According to DFT (PBEsol), oxygen-deficient Sc-doped rutile TiO2 (2 Ti-site Sc and 1 O vacancy in 8 f.u.) ((101) film strained to lattice-match MoO2, minimum-energy configuration among those sampled, P1 space group, ideal rutile coordinate system) (remark: not checked against measurements; the film keeps a shear from its dopants' order) has a lattice constant a of 4.631 Å, a cell parameter along the b axis of 4.849 Å and a c lattice parameter of 3.020 Å.
At the r2SCAN+rVV10 level, (Pb + Ta)-doped rutile TiO2 (16-f.u. cell, Ti sites substituted with 1 Pb and 2 Ta) (most stable ordering identified (P1), optimized at zero stress, undistorted rutile axes labeled so that a ≤ b) (remark: not checked against measurements; the rutile cell can't hold a distortion that may lower it) shows a lattice constant a of 4.651 Å, a cell parameter along the b axis of 4.656 Å, a c lattice parameter of 3.020 Å, a volume per formula unit of 32.70 Å³ and a largest deviation of α, β or γ from 90° of 1.0 °.
At the DFT-LDA level, cubic zinc-blende GaN with 12.5% of the cations substituted by Sr and 12.5% by Zr (σ = 0, single SQS configuration, Ga36Sr6Zr6N48) (remark: not checked against measurements) shows an a of 4.635 Å.
At the r2SCAN+rVV10 level, rs-MgO (16-f.u. supercell, 8 Mg replaced with Cd) (one SQS supercell relaxed to zero stress, P1 symmetry, pseudocubic a ≤ b ≤ c) (remark: not checked against measurements) shows a lattice constant a of 4.476 Å, a cell parameter along the b axis of 4.476 Å, a c lattice parameter of 4.479 Å, a volume per formula unit of 22.43 Å³ and a largest deviation of α, β or γ from 90° of 0.4 °.
At the r2SCAN+rVV10 level, layered hexagonal (held flat) AlN with Zn on 8.33% of the cation sites and Ti on 8.33% of the cation sites (clamped to the wurtzite phase's (0001) plane at +3% biaxial strain, one quasi-random Al40Zn4Ti4N48 cell) (remark: not checked against measurements) shows an a of 3.232 Å and a c-axis lattice constant of 4.311 Å.
According to DFT (PBEsol), perovskite BaZrO3 with 2 substitutional In_Zr and 1 V_O in 8 formula units (lowest-energy configuration found, zero stress, Pmm2, pseudocubic axes a ≤ b ≤ c) (remark: not checked against measurements) has a lattice constant a of 4.170 Å, a cell parameter along the b axis of 4.180 Å, a c lattice parameter of 4.187 Å, a volume per formula unit of 72.99 Å³ and a mean metal–anion–metal bridging angle between octahedra of 170.3 °.
According to DFT (PBEsol), perovskite BaZrO3 with 1 In for Zr and 1 Ta for Zr in 8 formula units (lowest arrangement found, stress-free, space group P-1, pseudocubic axes a ≤ b ≤ c) (remark: not checked against measurements; its symmetry isn't settled) has a lattice constant a of 4.160 Å, a cell parameter along the b axis of 4.173 Å, a c lattice parameter of 4.174 Å, a volume per formula unit of 72.45 Å³, a mean metal–anion–metal bridging angle between octahedra of 172.9 ° and a largest deviation of α, β or γ from 90° of 0.1 °.
According to HSE06 hybrid DFT, wurtzite-phase Zn0.67Mg0.33O in which sulfur occupies 8.33% of the anion positions (σ = 0, single SQS configuration, Zn32Mg16O44S4) (remark: not checked against measurements) has an a of 3.300 Å and a c-axis lattice constant of 5.269 Å.
At the r2SCAN meta-GGA level, cubic zinc-blende AlN with 8.33% of the cations substituted by Ga and 8.33% by Lu (σ = 0, single SQS configuration, Al40Ga4Lu4N48) (remark: not checked against measurements) shows an a of 4.442 Å.
At the r2SCAN+rVV10 level, Hf0.75Zr0.25O2 (Pca2₁) doped with Si at 3.12% of the cation sublattice (σ = 0, single SQS configuration, Hf23Zr8SiO64) (remark: not checked against measurements) shows an a of 5.256 Å, a unit-cell edge b of 5.014 Å and a c-axis lattice constant of 5.041 Å.
According to r2SCAN meta-GGA, cubic zinc-blende AlN with 12.5% of the cations substituted by In and 12.5% by Gd (σ = 0, single SQS configuration, Al36In6Gd6N48) (remark: not checked against measurements) has an a of 4.563 Å.
According to r2SCAN+rVV10, zinc blende AlN with Ca on 8.33% of the cation sites and Sn on 8.33% of the cation sites (stress-free, one quasi-random Al40Ca4Sn4N48 cell) (remark: not checked against measurements) has an a of 4.479 Å.
At the r2SCAN meta-GGA level, indium-doped rocksalt Zn0.67Mg0.33O, dopant site fraction 12.5%, compensating cation-vacancy site fraction 6.25% (σ = 0, single SQS configuration, Zn23Mg16In6O48) (remark: not checked against measurements) shows an a of 4.302 Å.
At the r2SCAN meta-GGA level, rs-AlN doped with 12.5 cat.% Mg and compensated by V_N on 4.17% of the N sites (σ = 0, single SQS configuration, Al42Mg6N46) (remark: not checked against measurements) shows an a of 4.086 Å.
At the DFT-LDA level, rutile TiO2 with 1 Y for Ti and 1 interstitial Li in 16 formula units (lowest arrangement found, stress-free, space group P1, the ideal rutile cell's axes a ≤ b) (remark: not checked against measurements; the rutile cell can't hold a distortion that may lower it) shows a lattice constant a of 4.571 Å, a cell parameter along the b axis of 4.617 Å, a c lattice parameter of 2.952 Å, a volume per formula unit of 31.15 Å³ and a largest deviation of α, β or γ from 90° of 0.5 °.
According to DFT (PBEsol), the polar Pca2₁ phase of HfO2 with 6.25 cat.% Mg and 12.5 cat.% Nb (σ = 0, single SQS configuration, Hf26Nb4Mg2O64) (remark: not checked against measurements) has an a of 5.217 Å, a unit-cell edge b of 4.991 Å and a c-axis lattice constant of 5.027 Å.
According to DFT-LDA, GaN in the NaCl (B1) structure containing 4.17% beryllium and 4.17% zirconium on the metal sites (σ = 0, single SQS configuration, Ga44Be2Zr2N48) (remark: not checked against measurements) has an a of 4.203 Å.
According to DFT (PBEsol), AlN in the flat-layer P6_3/mmc-type hexagonal structure (planarity imposed), 33.3% of cation sites occupied by Y (epitaxial constraint: wurtzite-phase (0001), biaxial strain -2%, single quasirandom configuration, Al32Y16N48) (remark: not checked against measurements) has an a of 3.283 Å and a c-axis lattice constant of 5.089 Å.
At the r2SCAN+rVV10 level, rock salt AlN with Zn on 4.17% of the cation sites and O on 4.17% of the anion sites (stress-free, one quasi-random Al46Zn2N46O2 cell) (remark: not checked against measurements) shows an a of 4.046 Å.
According to DFT (PBEsol), ZnO in the flat-layer P6_3/mmc-type hexagonal structure (planarity imposed), 4.17% of cation sites occupied by Co (σ = 0, single SQS configuration, Zn46Co2O48) (remark: not checked against measurements) has an a of 3.409 Å and a c-axis lattice constant of 4.482 Å.
At the DFT (PBEsol) level, zinc blende ZnO with Al on 12.5% of the cation sites and compensating vacancies on 6.25% of the cation sites (stress-free, one quasi-random Zn39Al6O48 cell) shows an a of 4.518 Å.
According to DFT (PBEsol), GaN, layered hexagonal, buckling suppressed by constraint, cation-site dopants Mg (16.7%) and Zr (16.7%) (epitaxial constraint: wurtzite-phase (0001), biaxial strain -2%, single quasirandom configuration, Ga32Mg8Zr8N48) (remark: not checked against measurements) has an a of 3.224 Å and a c-axis lattice constant of 5.120 Å.
According to DFT (PBEsol), GaN, layered hexagonal, buckling suppressed by constraint, cation-site dopants Mg (16.7%) and Si (16.7%) (epitaxial constraint: wurtzite-phase (0001), biaxial strain 0%, single quasirandom configuration, Ga32Mg8Si8N48) (remark: not checked against measurements) has an a of 3.172 Å and a c-axis lattice constant of 4.909 Å.
At the DFT (PBEsol) level, zinc blende AlN with In on 4.17% of the cation sites and Lu on 4.17% of the cation sites (stress-free, one quasi-random Al44In2Lu2N48 cell) (remark: not checked against measurements) shows an a of 4.430 Å.
At the r2SCAN meta-GGA level, a rocksalt (RS) Al0.67Sc0.33N supercell with substitutional doping of 4.17 Hf per 100 cations and 4.17 C per 100 anions (σ = 0, single SQS configuration, Al30Sc16Hf2C2N46) (remark: not checked against measurements) shows an a of 4.254 Å.
At the r2SCAN meta-GGA level, cubic zinc-blende GaN with 25% of the cations substituted by Ca and 25% by Ge (σ = 0, single SQS configuration, Ga24Ca12Ge12N48) (remark: not checked against measurements) shows an a of 4.670 Å.
According to DFT (PBEsol), anatase TiO2 with 2 W for Ti and 1 Ti vacancy in 16 formula units (lowest arrangement found, stress-free, space group C2, the ideal anatase cell's axes a ≤ b) (remark: not checked against measurements) has a lattice constant a of 3.796 Å, a cell parameter along the b axis of 3.796 Å, a c lattice parameter of 9.458 Å, a volume per formula unit of 34.08 Å³ and a largest deviation of α, β or γ from 90° of 0.2 °.
According to r2SCAN+rVV10, TiO2 in the anatase structure with 1 Ti vacancy accompanying 4 Ti-site V per 12 formula units (lowest-energy configuration found, zero stress, space group P1, axes of the ideal anatase cell with a ≤ b) (remark: not checked against measurements) has a lattice constant a of 3.754 Å, a cell parameter along the b axis of 3.776 Å, a c lattice parameter of 9.296 Å, a volume per formula unit of 32.94 Å³ and a largest deviation of α, β or γ from 90° of 0.5 °.
At the DFT (PBEsol) level, rs-MgO (16-f.u. supercell, 8 Mg replaced with Be) (lowest-energy config. found, stress = 0, SG I41/a, pseudocubic a ≤ b ≤ c) (remark: not checked against measurements; the rock-salt cell is probably only metastable; the rock-salt cell is far from its ideal form) shows a lattice constant a of 3.987 Å, a cell parameter along the b axis of 4.293 Å, a c lattice parameter of 4.293 Å and a volume per formula unit of 18.37 Å³.
At the r2SCAN meta-GGA level, GaN, layered hexagonal, buckling suppressed by constraint, cation-site dopants Zn (4.17%) and Ge (4.17%) (σ = 0, single SQS configuration, Ga44Zn2Ge2N48) (remark: not checked against measurements) shows an a of 3.301 Å and a c-axis lattice constant of 4.752 Å.
At the r2SCAN+rVV10 level, GaN in the NaCl (B1) structure containing 4.17% lithium and 8.33% hafnium on the metal sites (σ = 0, single SQS configuration, Ga42Hf4Li2N48) (remark: not checked against measurements) shows an a of 4.253 Å.
At the DFT-LDA level, rs-CaO (16-f.u. supercell, 4 Ca replaced with Sr) (one quasi-random cell, stress-free, space group Fmm2, pseudocubic axes a ≤ b ≤ c) (remark: not checked against measurements) shows a lattice constant a of 4.801 Å, a cell parameter along the b axis of 4.801 Å, a c lattice parameter of 4.810 Å, a volume per formula unit of 27.72 Å³ and a largest deviation of α, β or γ from 90° of 0.1 °.